Simulation summary

r2SCAN+rVV10 run on rhombohedral La₇TeBr₁₂ (#148) finished: formation energy = -1.99 eV/atom